When the 119Sn Mössbauer spectrum of Pb3Ho2Sn3S12 (Pmc21) is calculated with r²SCAN, the ⟨δ⟩ relative to CaSnO3 or SnO2 is 1.18 mm/s. We ran r²SCAN on the 119Sn Mössbauer resonance in BaGaSn3 (I4mm) and found that its ⟨δ⟩ relative to CaSnO3 or SnO2 is 2.32 mm/s. When the 119Sn Mössbauer resonance in NiFe3Sn2(PO4)6 (R3) is calculated with r²SCAN, the ⟨δ⟩ relative to CaSnO3 or SnO2 is -0.02 mm/s. When the 119Sn Mössbauer resonance in SrSn4Se8 (R-3m) is calculated with r2SCAN+rVV10, the ⟨δ⟩ relative to CaSnO3 or SnO2 is 2.07 mm/s. When the 119Sn Mössbauer spectrum of LaSn5 (Immm) is calculated with r²SCAN, the ⟨δ⟩ relative to CaSnO3 or SnO2 is 2.39 mm/s. We ran r²SCAN on the 119Sn Mössbauer resonance in SrPdZnSn2 (P4/nmm) and found that its ⟨δ⟩ relative to CaSnO3 or SnO2 is 1.90 mm/s. We ran r²SCAN on the 119Sn Mössbauer resonance in BaSn5 (P6/mmm) and found that its ⟨δ⟩ relative to CaSnO3 or SnO2 is 2.55 mm/s. We ran r²SCAN on the 119Sn Mössbauer resonance in Ba3Ag4Sn8 (C2/m) and found that its ⟨δ⟩ relative to CaSnO3 or SnO2 is 2.22 mm/s.